B₅P₂AsBi₂ (C2, No. 5), at 10 GPa | PBEsol+D3(BJ) | theoretical min. direct gap 1.361 eV